Within PBEsol, tetragonal InPS$_{4}$ (I$\bar{4}$, #82) is found to have an E$_{form}$ of -0.4 eV per atom. Within AM05, orthorhombic WGeO$_{4}$ (Cmmm, #65) is found to have an E$_{form}$ of -1.7 eV per atom. Within PBE+D3(BJ), Ga2TeSe (P-6m2) (P-6m2 order with 35% unlike pairs) is found to have an E$_{form}$ of -0.4 eV per atom. Sn5Ge7 (Cm) was studied in BLYP, where its E$_{form}$ equals 0.1 eV per atom. Within r²SCAN, tetragonal AlInP$_{2}$ (P4/mmm, #123) is found to have an E$_{form}$ of -0.2 eV per atom. Within SevenNet-0 (machine-learned potential), orthorhombic Ga$_{2}$AlAs$_{3}$ (C222$_{1}$, #20) is found to have an E$_{form}$ of -0.4 eV per atom. Within PET-MAD-S 1.6+D3(BJ) (machine-learned potential), monoclinic BiSbSeTe$_{2}$ (Cm, #8) is found to have an E$_{form}$ of -0.2 eV per atom. Within r²SCAN, orthorhombic Ge$_{2}$Si$_{3}$ (Imm2, #44) is found to have an E$_{form}$ of 0.0 eV per atom.